r2SCAN predicts that Mg2Y3Sb3O14 [R-3m] has a cell volume per atom of 12 Å³/atom.